Simulation summary

formula  symmetry  case  functional  average nearest-neighbor outward relaxation at the defect site [Å]  maximum host-atom displacement [Å]
HfPtS4  P-3m1  neutral sulfur-on-platinum antisite defect, 24 atoms per supercell  r2SCAN+D3(BJ)  0.069  0.071